hafnium manganese arsenide (Hf5MnAs4) (No. 12)
functional: DFT-PBEsol
remark: doubtful: the cell and its end members may not have kept one structure
mixing enthalpy with respect to C2/m Mn3As2 and C2/m Hf3As2: -85.49 meV atom⁻¹